DFT results

Q: What does HSE06 on r²SCAN geometries give for a Zn atom (bonded to 4 O; 3.25 Å from the defect) at an O vacancy holding one H (charge +1; as H on metal; the missing O was bonded to 1 Ga and 2 Zn; nearest metals Ga at 1.8 Å, Zn at 1.9 Å, Zn at 2.4 Å, Zn at 3.3 Å and Zn at 3.6 Å) in amorphous gallium zinc oxide with an atomic Ga:Zn ratio of 1:5 (remark: such values missed their lab check; a learned potential made the glass; the sign means little, as η is near 1)?
A: The electric quadrupole interaction constant C_Q(⁶⁷Zn) is -27.0 MHz.

Task: estimate the r²SCAN result for a Zn atom (bonded to 4 O; 2.89 Å from the defect) at interstitial H (charge -1; as a hydroxyl; nearest metals In at 2.6 Å, Zn at 2.6 Å, In at 2.6 Å, In at 2.9 Å and Zn at 2.9 Å) in amorphous In-Zn oxide (In:Zn = 1:1) (remark: such values missed their lab check; a learned potential made the glass; metals trap two of the electrons, and in HSE06 such forms are almost never as stable as charge +1; includes a lasting rearrangement of the glass).
Answer: electric quadrupole interaction constant C_Q(⁶⁷Zn) 21.0 MHz and η<sub>Q</sub> 0.51

Task: estimate the r²SCAN with semicore states result for a Zn atom (bonded to 4 O at 1.93 to 2.09 Å) (the higher in coupling of 2 such) in amorphous gallium zinc oxide with an atomic Ga:Zn ratio of 1:2 (no defects, quench #7) (remark: such values missed their lab check; a learned potential made the glass).
Answer: electric quadrupole interaction constant C_Q(⁶⁷Zn) 17.0 MHz

Q: What does r²SCAN give for a Zn atom (bonded to 4 O; 3.89 Å from the defect) at interstitial H (charge +1; as a hydroxyl; nearest metals Ga at 2.4 Å, Zn at 2.7 Å, Ga at 2.8 Å, Zn at 2.8 Å and Ga at 3.4 Å) in amorphous Ga-Zn oxide (Ga:Zn = 1:1) (remark: such values missed their lab check; a learned potential made the glass; the sign means little, as η is near 1)?
A: The electric quadrupole interaction constant C_Q(⁶⁷Zn) is -22.9 MHz and the η<sub>Q</sub> is 0.91.

Q: What does HSE06 on r²SCAN geometries give for a Zn atom (bonded to 4 O and 1 H; to 4 O without the defect; 1.75 Å from the defect) at an O vacancy holding one H (charge -1; as H on metal; the missing O was bonded to 1 Ga and 2 Zn; nearest metals Zn at 1.6 Å, Ga at 1.7 Å, Zn at 2.1 Å, Zn at 3.2 Å and Ga at 3.3 Å) in amorphous InGaZnO_x (In/Ga/Zn molar ratio 1/1/2) (remark: such values missed their lab check; a learned potential made the glass; it may ionize in a larger cell; metals trap two of the electrons, and in HSE06 such forms are almost never as stable as charge +1)?
A: The electric quadrupole interaction constant C_Q(⁶⁷Zn) is -8.3 MHz.

Q: What does HSE06 on r²SCAN geometries give for a Zn atom (bonded to 4 O; 3.52 Å from the defect) (the higher in coupling of 2 such) at interstitial H (charge -1; as a hydroxyl; nearest metals Zn at 2.2 Å, Zn at 2.4 Å, Zn at 2.5 Å, Zn at 2.5 Å and Zn at 2.6 Å) in amorphous indium zinc oxide with an atomic In:Zn ratio of 1:3 (remark: such values missed their lab check; a learned potential made the glass; it may ionize in a larger cell; metals trap two of the electrons, and in HSE06 such forms are almost never as stable as charge +1)?
A: The electric quadrupole interaction constant C_Q(⁶⁷Zn) is 15.6 MHz.

Q: What does LAK on r²SCAN geometries give for a Zn atom (with a share of the trapped electrons; neighbours O at 1.95, 2.02 and 2.02 Å; nearest metal In at 2.55 Å; 4.16 Å from the defect) at interstitial H (charge -1; as a hydroxyl; nearest metals Zn at 2.4 Å, Zn at 2.4 Å, Zn at 2.7 Å, Zn at 2.7 Å and Zn at 3.0 Å) in amorphous indium zinc oxide with an atomic In:Zn ratio of 1:5 (remark: such values missed their lab check; a learned potential made the glass; it may ionize in a larger cell; metals trap two of the electrons, and in HSE06 such forms are almost never as stable as charge +1; includes a lasting rearrangement of the glass)?
A: The electric quadrupole interaction constant C_Q(⁶⁷Zn) is 21.9 MHz and the η<sub>Q</sub> is 0.21.

Task: estimate the LAK on r²SCAN geometries result for a Zn atom (bonded to 4 O; 2.87 Å from the defect) at an O vacancy holding one H (charge -1; as H on metal; the missing O was bonded to 2 In and 2 Zn; nearest metals Zn at 1.5 Å, In at 1.7 Å, Zn at 2.1 Å, In at 2.5 Å and In at 3.5 Å) in amorphous InGaZnO_x (In/Ga/Zn molar ratio 2/1/3) (remark: such values missed their lab check; a learned potential made the glass; it may ionize in a larger cell; metals trap two of the electrons, and in HSE06 such forms are almost never as stable as charge +1).
Answer: electric quadrupole interaction constant C_Q(⁶⁷Zn) -18.7 MHz

Q: What does HSE06 on r²SCAN geometries give for a Zn atom (neighbours O at 1.91, 2.18, 2.34 and 2.38 Å; H at 1.72 Å; nearest metal Ga at 2.97 Å; 1.72 Å from the defect) at an O vacancy holding one H (charge -1; as H on metal; the missing O was bonded to 1 In, 1 Ga and 1 Zn; nearest metals Zn at 2.2 Å, Ga at 2.2 Å, In at 2.5 Å, Ga at 2.8 Å and Zn at 3.1 Å) in amorphous InGaZnO_x (In/Ga/Zn molar ratio 1/4/1) (remark: such values missed their lab check; a learned potential made the glass; it may ionize in a larger cell; metals trap two of the electrons, and in HSE06 such forms are almost never as stable as charge +1)?
A: The electric quadrupole interaction constant C_Q(⁶⁷Zn) is -36.7 MHz and the η<sub>Q</sub> is 0.82.

Q: What does LAK on r²SCAN geometries give for a Zn atom (bonded to 5 O; to 4 O without the defect; 3.64 Å from the defect) at an O vacancy (charge 0; the missing O was bonded to 2 Ga and 1 Zn; nearest metals Zn at 1.3 Å, Ga at 1.6 Å, Ga at 2.8 Å, Ga at 3.2 Å and Ga at 3.5 Å) in amorphous gallium zinc oxide with an atomic Ga:Zn ratio of 2:1 (remark: such values missed their lab check; a learned potential made the glass; includes a lasting rearrangement of the glass)?
A: The electric quadrupole interaction constant C_Q(⁶⁷Zn) is 20.6 MHz.

Q: What does r²SCAN give for a Zn atom (bonded to 4 O; 3.20 Å from the defect) at an O vacancy with one H 3.0 Å away (charge -1; as H on metal; the missing O was bonded to 1 In and 2 Zn; the metals nearest to the vacant site are In at 1.5 Å, Zn at 1.7 Å, Zn at 2.6 Å, Ga at 3.1 Å and Zn at 3.1 Å) in amorphous InGaZnO_x (In/Ga/Zn molar ratio 1/1/4) (remark: such values missed their lab check; a learned potential made the glass; metals trap two of the electrons, and in HSE06 such forms are almost never as stable as charge +1)?
A: The electric quadrupole interaction constant C_Q(⁶⁷Zn) is -24.8 MHz and the η<sub>Q</sub> is 0.75.

Q: What does LAK on r²SCAN geometries give for a Zn atom (bonded to 4 O at 1.93 to 2.09 Å) in amorphous InGaZnO_x (In/Ga/Zn molar ratio 1/3/6) (no defects, quench #5) (remark: such values missed their lab check; a learned potential made the glass)?
A: The electric quadrupole interaction constant C_Q(⁶⁷Zn) is 14.0 MHz.

Q: What does r²SCAN give for a Zn atom (bonded to 4 O; 3.07 Å from the defect) at interstitial H (charge +1; as a hydroxyl; nearest metals Zn at 2.5 Å, Zn at 2.6 Å, Zn at 2.6 Å, Zn at 2.7 Å and Zn at 2.9 Å) in amorphous indium zinc oxide with an atomic In:Zn ratio of 1:2 (remark: such values missed their lab check; a learned potential made the glass)?
A: The electric quadrupole interaction constant C_Q(⁶⁷Zn) is 13.7 MHz and the η<sub>Q</sub> is 0.55.

Task: estimate the LAK on r²SCAN geometries result for a Zn atom (bonded to 4 O at 1.97 to 2.04 Å) in amorphous In-Zn oxide (In:Zn = 2:1) (defect-free, quenched sample 8) (remark: such values missed their lab check; a learned potential made the glass).
Answer: electric quadrupole interaction constant C_Q(⁶⁷Zn) 31.6 MHz

Q: What does LAK on r²SCAN geometries give for a Zn atom (bonded to 5 O; to 4 O without the defect; 3.99 Å from the defect) at interstitial H (charge +1; as a hydroxyl; nearest metals Ga at 2.3 Å, Ga at 2.6 Å, In at 2.8 Å, Zn at 2.9 Å and In at 3.0 Å) in amorphous InGaZnO<sub>4</sub> quenched at 3 K/ps (remark: such values missed their lab check; a learned potential made the glass; includes a lasting rearrangement of the glass)?
A: The electric quadrupole interaction constant C_Q(⁶⁷Zn) is -16.6 MHz.

Q: What does r²SCAN with semicore states give for a Zn atom (bonded to 4 O at 1.91 to 2.01 Å) in amorphous InGaZnO_x (In/Ga/Zn molar ratio 2/1/2) (no defects, quench #7) (remark: such values missed their lab check; a learned potential made the glass)?
A: The electric quadrupole interaction constant C_Q(⁶⁷Zn) is -12.3 MHz.